Computed values

| Compound | Symmetry | System | Theory | Remark | Result |
|---|---|---|---|---|---|
| zircon-type HfSiO4 | - | B_Si–Si_Hf pair, charge -1, Cs symmetry, local vibrational mode: the 3rd highest of 3, in a phonon gap | DFT (r2SCAN) | - | kinetic energy distribution (KED) fraction for the B atom in the defect 0.28; normalized kinetic energy distribution (KED) weight in the mode for a neighboring O atom 1.53 Å away from the defect's B 0.24; proportion of the vibrational mode's kinetic energy carried by an O neighbour 1.45 Å away from the B of the defect (greater share of 2 such neighbours) 0.07; fractional contribution to the mode's kinetic energy from the smaller contributor of 2 oxygen atoms 1.45 Å from the defect's boron 0.07; fraction of the mode's kinetic energy on a nearby Si atom 0.06; normalized kinetic energy distribution (KED) weight in the mode for a neighboring O atom 1.57 Å away from the defect's B 0.03 |
| strontium and molybdenum co-doped HfO2, monoclinic P21/c polymorph, 6.25% and 6.25% of cation sites respectively | - | relaxed lattice parameters and positions (zero stress), one Hf28Sr2Mo2O64 SQS, no configurational averaging | HSE06 on r2SCAN+rVV10 geometries | not checked against measurements | total energy relative to the ferroelectric orthorhombic phase (Pca21) -43.6 meV per formula unit |
| α-quartz SiO2 | P3221 | Ge on Si's site next to interstitial H, net spin 1 μB at charge 0 and 0 μB at charge -1 | HISS | it has rearranged away from the named sites; one charge is never the lowest (negative U); such values missed their lab check | free-to-bound emission linewidth at 0 K (electron capture in charge state 0) 0.58 eV; PL band width W(0 K) for hole capture by the -1 state 0.57 eV |
| ZrC | Fm-3m | dissolved Mg, rich limits set by the pure elements or spontaneous vacancies, ignoring other compounds | RPBE on r2SCAN geometries | not checked against measurements | activation energy for interstitial diffusion at equilibrium under Zr-rich conditions, referenced to the most stable site 4.85 eV; activation energy for interstitial diffusion at equilibrium under C-rich conditions, referenced to the most stable site 5.72 eV |
| Li/Ta co-substituted wurtzite GaN with cation-site fractions of 16.7% Li and 16.7% Ta | - | relaxed lattice parameters and positions (zero stress), one Ga32Li8Ta8N48 SQS, no configurational averaging | DFT (PBEsol) | not checked against measurements | cell length a 3.261 Å; cell length c 5.127 Å |
| SnF4(001) facet | - | reaction Sn(OCH3)2* + F* + Si(CH3)3(OCH3)(g) → Sn(OCH3)3* + SiF(CH3)3(g) at a top Sn atom (originally bonded to 6 F), 1.65 nm² surface cell | HSE06-D3(BJ)//r2SCAN+rVV10 | not checked against measurements | ligand-uptake reaction energy -0.28 eV |
| a-In-Ga-O (cation ratio In:Ga = 2:1) | - | In atom (bonded to 6 O; 3.30 Å from the defect) at interstitial H (charge -1; as a hydroxyl; nearest metals Ga at 2.5 Å, In at 2.5 Å, In at 2.9 Å, In at 2.9 Å and Ga at 2.9 Å) | LAK on r2SCAN geometries | such values missed their lab check, which had only other elements; a learned potential made the glass; metals trap two of the electrons, and in HSE06 such forms are almost never as stable as charge +1; includes a lasting rearrangement of the glass | ¹¹⁵In quadrupolar coupling constant C_Q -325 MHz |
| MgZnO2 (Pmc21) with 12.5% of the Zn sites occupied by Al (2.6×10²¹ cm⁻³) | - | ordered alloy, neutral dopants in a periodic supercell, undoped r2SCAN lattice parameters, without SOC | HSE06 on r2SCAN geometries | not checked against measurements | electron–dopant scattering potential (rms matrix element × cell volume) for states 0.96 Å⁻¹ apart and 1.88 eV from the band edge 19 eV Å³ |
| monoclinic HfO2 | P21/c | C_O–Nb_Hf pair, lowest-energy configuration for each charge state | hybrid DFT (HSE06) | not checked against measurements | (−/2−) charge transition level above the VBM 4.97 eV; pressure coefficient of the (-1/-2) charge transition level with respect to the valence band edge 24 meV/GPa; pressure coefficient of the (-1/-2) transition level relative to the conduction band, as depth below the CBM -23 meV/GPa |
| α-GeSe | Pnma | Sr on Ge's site | r2SCAN+rVV10 | - | Bader charge of the Sr atom in charge state 0 1.47 e |
| Cl-covered GaAs(110) at a coverage of 3.0 Cl atoms/nm², starting from the clean surface | - | reaction 1/2 Cl2(g) → Cl(surface), 1.35 nm² surface cell | r2SCAN+rVV10 | this method missed its lab check on metals; a rebuilt layer, which a real surface needn't reach | average ΔE of reaction over the coverage range from zero to the present coverage -2.04 eV; mean reaction energy between 1.5 nm⁻² and this coverage -2.38 eV |
| tetragonal ordered In0.5Al0.5P | P-4m2 | point defect Rh_Al | r2SCAN with HSE06 band edges | - | lowest stable net charge -2 e |
| bare hexagonal La2O3(0001) | - | band of the Hf-Cl stretch of Cl bonded to Hf and La (one mode per cell) at the reacting site after the step HfCl4 → HfCl3* + Cl*, cell area 1.2 nm² | r2SCAN+rVV10 | not checked against measurements; other bonds also changed, which the equation doesn't show; the product may have lower forms | IR intensity per cell with the field normal to the surface 0.5 km/mol |
| water-mediated cleavage of the Si-O bond of Si(C6H5)(OH)2-OSiH3 in the aqueous phase (cluster stand-in for a low-k film or silane monolayer) | - | in neat water with 3 additional explicit waters, associative route | ωB97M-V/C-PCM//B3LYP-D4 | this method missed its lab check | ΔG(separated reactants → reactant complex) at 25 °C 9.1 kJ/mol; ΔG_TS1 relative to the sum of the isolated reactants (Si–O bond making, T = 25 °C) 53.4 kJ/mol; ΔG(INT1, adduct) at 25 °C relative to separated reactants 52.5 kJ/mol; ΔG(separated reactants → TS2) at 25 °C (H transfer) 94.6 kJ/mol; ΔG of the second intermediate vs. separated reactants (adduct, 25 °C) 96.4 kJ/mol; free energy of the product complex with respect to the isolated reactants at 25 °C 27.1 kJ/mol |
| the aqueous cleavage of the Y-O bond of Y(OH)2(H2O)-OY(OH)2(H2O) (a cluster model of Y2O3) by HCl | - | 3 further explicit waters, etchant at 1 mol/L, its parts already together, a path on which the metal first binds the new group | LC-ωPBE-D3(BJ)/SMD//B3LYP-D4 | this method missed its lab check; includes the metal's uptake of water; the metal may hold too few waters; forms with a further bridge, which can be much lower, were left out | G(intermediate) − G(separated reactants) at 25 °C (bond intact, new non-aqua ligand on the metal) -135.6 kJ/mol; free energy of the product complex with respect to the isolated reactants at 25 °C -108.6 kJ/mol |
| Ge(001) surface with a 2×1 surface unit cell and H termination | - | reaction SiH2Cl2(g) + H* → SiHCl2* + H2(g) (exchange with a surface group; the two bonds swap partners) at a surface Sn atom next to Ge, 2.56 nm² surface cell | rev-vdW-DF2//r2SCAN+rVV10 | not checked against measurements | energy of adsorption before reaction, with negative values for bound states -0.24 eV; reaction energy after desorption of the gaseous product, relative to the separated reactants -0.47 eV; energy of reaction from isolated reactants to adsorbed products, before any product desorbs -0.53 eV; energy needed to release the adsorbed product into the gas phase 0.06 eV |
| bare molybdenum (110) substrate | - | band of the C-C stretch of CH2 bonded to C and Ru (mixed with the C-C stretch of CH3 bonded to C; one mode per cell) at the reacting site after the step Ru(dmbd)(CO)3 → Ru(dmbd)(CO)2* + CO* (dmbd = 2,3-dimethylbutadiene), cell area 1.1 nm² | rev-vdW-DF2 | such values missed their lab check in r2SCAN+rVV10; the product may have lower forms | vibrational frequency in the harmonic approximation 1257 1/cm |
| a-In–Ga–Zn–O with cation ratio In:Ga:Zn = 3:1:1 | - | O atom (bonded to 3 In, 1 Ga and 1 Zn; 3.99 Å from the defect) at an O vacancy holding one H (charge +1; as H on metal; the missing O was bonded to 4 In; nearest metals In at 2.1 Å, In at 2.3 Å, In at 2.3 Å, In at 2.5 Å and In at 3.1 Å) | HSE06 on r2SCAN geometries | such values missed their lab check; a learned potential made the glass | electric quadrupole coupling constant C_Q of the O-17 nucleus 1.32 MHz |
| bare a-Al2O3 slab | - | ligand transfer O* + NbCl5 → O-NbCl4* + Cl*, which hands Cl to a top Al atom (originally bonded to 3 O), 1.11 nm² surface cell | ωB97M-V//r2SCAN+rVV10 | not checked against measurements; a higher saddle may lie on the way; one patch of a glass that a learned potential made | transition state energy with respect to the separated reactants -2.08 eV; reverse activation energy 0.35 eV |
| an extra Sr atom in amorphous SiBCN with 8% H | - | mean over cells' lowest sites | PBEsol on r2SCAN geometries | not checked against measurements; the glass is a bond-switching model; the guest binds to a flaw of the glass in some cells; this method may prefer other sites; a charge between them is left out, as it didn't stay on the guest | (2+/0) charge transition level above the VBM 0.56 eV |
| Rh | Fm-3m | randomly placed Pt atoms on Rh sites, 25.0 per 100 lattice sites, atoms at rest, averaged over directions | LDA + Kubo-Greenwood on PBEsol geometries | spin-orbit coupling, which is left out, would probably raise it | electrical resistivity in the T → 0 limit 3.8 μΩ·cm; concentration-normalised residual resistivity of the defects 0.15 μΩ cm per % of sites |
| HCOOH(ads) → CHOH(ads) + O(ads) on Ir(211) with 1.6 nm⁻² of preadsorbed hexafluoroacetylacetonate | - | 1.82 nm² cell, hfac: hexafluoroacetylacetonate | rev-vdW-DF2 | this method missed its lab check on clean surfaces' barriers; the clean surface's cell may differ in width | change in apparent activation energy relative to the clean surface, both measured from the gas phase 0.00 eV |
| 4H-SiC | P63mc | point defect Au_Si, 4H polytype, charge +1, spin 1, on the hexagonal site of Si, about Cs symmetry, nucleus: C with 3 Si at 1.87 to 1.90 Å and 1 Au at 2.09 Å, 3.45 Å from the atom with the most spin, mean of 2 alike | DD-PBE0 on HSE06 geometries | the ground state is unsure | A_iso(¹³C) 4.51 MHz; ¹³C anisotropic hyperfine parameter b (A∥ = a + 2b) 6.65 MHz; N↑ − N↓ in the atom's Voronoi cell 0.155 electrons |
| uncovered (100) face of Si0.5Ge0.5, reconstructed into asymmetric dimers with primitive (2×2) periodicity | - | C atom (bonded to H and 2 C, and to Si of the surface) of intact adsorbed Ru(EtCp)2, 0.82 nm⁻² coverage | HSE06 ΔSCF on r2SCAN+rVV10 geometries | its lab check passed, but had no case like this; one random arrangement of the alloy; partly dissociated, with a bond stretched by over 18% | C 1s BE (vs. E_vac of the adsorbate-free surface, one-point calibration to experiment) 289.36 eV |
| a-In–Ga–Zn–O with cation ratio In:Ga:Zn = 10:1:1 | - | In atom (neighbours O at 2.08, 2.12, 2.13 and 2.25 Å; H at 1.76 Å; nearest metal In at 3.14 Å; 1.76 Å from the defect) at an O vacancy holding one H (charge +1; as H on metal; the missing O was bonded to 2 In and 1 Ga; nearest metals In at 1.8 Å, In at 2.2 Å, Ga at 2.8 Å, In at 3.2 Å and In at 3.6 Å) | HSE06 ΔSCF on r2SCAN geometries | not checked against measurements; a learned potential made the glass; without the cell's charged background, about 0.2 eV higher per unit of positive charge | In 3d core-level binding energy shift relative to the In average in the defect-free film 0.38 eV |
| zinc-blende GaP | F-43m | point defect W_Ga, charge +1, spin 1, about Td symmetry, nucleus: W with 4 P at 2.36 Å, part of the defect and with the most spin | r2SCAN on HSE06 geometries | - | N↑ − N↓ in the atom's Voronoi cell 1.407 electrons |
| ordered Hf0.5Zr0.5O2 | Pc | C_O–Mg_Hf pair, polar orthorhombic phase, alternating Hf/Zr (001) layers, charge state +1, S = 1/2, O site coordinated by 2 Hf and 1 Zr (average distance 2.11 Å), approximately C1 symmetry | PBEsol on HSE06 geometries | this charge is never the stable one | summed spin population Σρ(C) 0.49 electrons; summed spin population Σρ(Hf) 0.08 electrons; summed spin population Σρ(Mg) 0.02 electrons; summed spin population Σρ(O) 0.33 electrons; summed spin population Σρ(Zr) 0.09 electrons |
| hexagonal Ru | P63/mmc | H_i-N_i defect pair, 3.51 Å pair in a 96-site cell, first shells of 6 Ru for H and 6 Ru for N, 1 host atom common to both | DFT (r2SCAN) | not checked against measurements | binding energy E_b (positive values indicate an attractive interaction) -0.054 eV |
| gas-phase conversion of WO2ClI to WO2I2 via protonolysis by HI with release of HCl | - | - | transition-state theory with Eckart tunneling on r2SCAN-D4//ωB97X-D3(BJ) | the same calculation in ωB97M-V missed its lab check on rates | base-10 logarithm of the limiting high-pressure rate constant k_∞ in cm³ molecule⁻¹ s⁻¹ at 100 °C -21.1; base-10 logarithm of the limiting high-pressure rate constant k_∞ in cm³ molecule⁻¹ s⁻¹ at 200 °C -19.6; base-10 logarithm of the limiting high-pressure rate constant k_∞ in cm³ molecule⁻¹ s⁻¹ at 300 °C -18.5; base-10 logarithm of the limiting high-pressure rate constant k_∞ in cm³ molecule⁻¹ s⁻¹ at 400 °C -17.8 |
| SiO2 on Si0.75Ge0.25(001) strained to Si | - | Si dangling bond (backed by two Si and one Ge, a model of the Pb1 centre) near the interface, 1.0 Å into the Si0.75Ge0.25 from interface 1, total charge 0, reaction: Si• + H2S → Si-SH + H | RPBE | one path at one site in one model; an end point may not be fully relaxed; the end is hardly a minimum; not checked against measurements | reverse activation energy 0.07 eV; ΔE_rxn 1.78 eV |
| Zr(CH3CH(CH2)CH3)Cp2Cl adsorbed on Al-terminated D023-ZrAl3(110) | - | - | optB88-vdW//rev-vdW-DF2 | the same calculation in rev-vdW-DF2 missed its lab check | reaction energy to form it from solid zirconium and gaseous CH4, HCl and H2 9.24 eV |
| adsorbate-free Ag(111) surface | - | ordered monolayer of the thiol C6HF5S (R-SH → RS* + ½ H2, R = pentafluorophenyl), molecules packed at 3.97 per nm², 2 to a cell | rev-vdW-DF2 | without the metal adatoms that real thiolates bind | average number of bonds formed with the substrate 3 per molecule; average adsorbate–substrate bond length d(S–Ag) 2.62 Å |